LuSc3H4O4Se4 (space group Cm) by B3PW91 (remark: doubtful: it includes the strain energy of another functional's geometry) => energy of mixing from LuHOSe and ScHOSe in the P21/m structure 4.150 meV/atom